DFT results

[HSE06] hexagonal boron nitride, H_i–C_N, at the measured lattice, charge -1, spin 1/2, about C3v symmetry, nucleus: B with 3 N at 1.45 Å, 3.32 Å from the atom with the most spin, mean of 3 alike (remark: this charge is never the stable one; in a test radical the isotropic part was over 25% off the all-electron value): isotropic hyperfine parameter a for ¹¹B = 2.12 MHz, ¹¹B anisotropic hyperfine constant b (A∥ = a + 2b) = 1.51 MHz